DFT results

| crystal | space group | case | functional | remark | result |
|---|---|---|---|---|---|
| WSeTe | P6₃mc | - | PET-MAD-S 1.6+D3(BJ) (machine-learned potential) | - | average volume per atom 22.8 Å³ per atom |
| thallium hexafluorophosphate (TlPF₆) | R3̄m | Pb_Tl center, 1 in 4 | HSE06@PBE | - | calculated maximum bandgap in the neighbourhood of the Fermi energy 5.271 eV; calculated highest occupied to lowest unoccupied eigenvalue gap 1.107 eV; net spin magnetic moment per cell 1 Bohr magnetons; maximum site-projected spin moment 0.259 Bohr magnetons |
| Nb6C2N | P312 | - | LDA | - | N(E) within ~0.4 eV of E_F 0.407 states/eV per atom |
| Cd2ZnS2Se | I-4m2 | (100) surface, 6.1 Å film | rev-vdW-DF2 | - | EA 4.19 eV |
| Rb2ClI | P4/mmm | (110) surface, 8.8 Å film | PBEsol | - | EA 1.64 eV |
| titanium dioxide (TiO₂) | - | (001)-oriented film, about 9 Å thick | RPBE | - | EA 3.85 eV |
| MoSeTe | P6₃mc | Sb_Se center, under +1% of biaxial strain in the (0001) plane, 1 in 8 | rVV10 | doubtful: it includes the strain energy of another functional's geometry | substitutional energy 1.98 eV |
| CrTiHfN3 | Imm2 | (010) surface, 8.6 Å film | r²SCAN | - | N(E) within ~0.2 eV of E_F 0.225 states/eV per atom; near-E_F spin polarization -48.61 %; maximum site-projected spin moment 3.394 Bohr magnetons |
| ordered W₀.₅Mo₀.₅Se₂ | C2/m | nanosheet, 2 layers | r²SCAN+rVV10 | - | EA 3.93 eV |
| InCu₇O₄ | C2/m | Zn_Cu center (site 1 of 4), 1 in 14 | r²SCAN | - | calculated maximum bandgap in the neighbourhood of the Fermi energy 0.472 eV; calculated highest occupied to lowest unoccupied eigenvalue gap 0.000 eV |
| B12GeC2 | Cm | - | LAK | doubtful: it includes the strain energy of another functional's geometry | formation energy from the elements -0.06 eV atom⁻¹ |
| Co2NiSi6 | I4/mmm | (100) surface, 5.6 Å film | PBEsol | - | N(E) within ~0.2 eV of E_F 0.507 states/eV per atom |
| ordered AlSe₀.₅S₀.₅ (100) surface | Pmn2₁ | 9.4 Å film | PBE0@PBE | - | EA 3.55 eV |
| lithium thiophosphate (Li₃PS₄) | I4̄2m | neutral v_S center, 32-atom cell | HSE06@PBE | - | calculated maximum bandgap in the neighbourhood of the Fermi energy 3.232 eV; calculated highest occupied to lowest unoccupied eigenvalue gap 3.232 eV |
| BiInS3 | P21/m | (010) surface, 7.7 Å film | HSE06@PBE | - | E_vac − E_VBM 6.09 eV |
| zinc-blende FeN | F-43m | (110) surface, 7.5 Å film | WC | - | surface formation energy 1.77 J m⁻² |
| AgCu (112̄0) surface | P3m1 | 8.2 Å film | EAM (force field) | - | surface formation energy 1.07 J m⁻² |
| Zr₂CN (101̄0) surface | R3̄m | 5.7 Å film | PBE | - | WF 3.73 eV |
| ordered Ge₀.₅Si₂.₅N₄ | I4̄ | neutral v_Si center (site 2 of 2), 28-atom cell | PBE | - | mean outward relaxation of the nearest neighbours around the defect 0.125 Å; largest displacement of a host atom 0.203 Å |
| PtZnO₂ | P4/nmm | - | rev-vdW-DF2 | - | average volume per atom 12.4 Å³ per atom |
| ordered PbS₀.₅Se₀.₅ (110) surface | P4/mmm | 12.0 Å film | MS2 | - | E_vac − E_VBM 4.54 eV |
| HfZrTi₂O₈ | P2 | - | PBEsol | doubtful: it includes the strain energy of another functional's geometry | formation energy from the elements -3.28 eV atom⁻¹ |
| Zr₂O₂STe (100) surface | P2₁ | 11.6 Å film | HSE06@PBE | - | calculated energy gap 2.08 eV |
| NbVW₂ | P2/m | Re_W center (next to 4 V and 4 W), 6.25% Re | PBEsol | - | N(E) within ~0.4 eV of E_F 0.731 states/eV per atom |
| NbSiC₂ | P6₃mc | neutral v_Nb center, 32-atom cell | optB88-vdW | - | N(E) within ~0.4 eV of E_F 0.299 states/eV per atom |
| chalcopyrite cadmium germanium arsenide (110) surface | I4̄2d | 16.8 Å film | PBE | doubtful: it includes the strain energy of another functional's geometry | surface formation energy 0.46 J m⁻² |
| Hf₂TiCN₂ | Imm2 | - | r²SCAN | doubtful: it includes the strain energy of another functional's geometry | formation energy from the elements -1.73 eV atom⁻¹ |
| Zr₂Al (101) surface | I4/mcm | 16.9 Å film | PET-MAD-S 1.6 (machine-learned potential) | - | surface formation energy 1.76 J m⁻² |
| CdAs2O6 | P-31m | neutral As vacancy, 27-atom cell | PBEsol | - | calculated maximum bandgap in the neighbourhood of the Fermi energy 1.132 eV; calculated highest occupied to lowest unoccupied eigenvalue gap 0.000 eV |
| titanium trisulfide (TiS₃) | P2₁/m | nanosheet, 1 layer | MACE-MPA-0+D3(BJ) (machine-learned potential) | doubtful | energy of cleavage 0.59 J m⁻² |
| In₂NP (112̄0) surface | R3m | 7.6 Å film | LDA | - | EA 4.70 eV |
| TiNbC₂ (101̄0) surface | R3̄m | 3.6 Å film | PBE | - | WF 3.58 eV |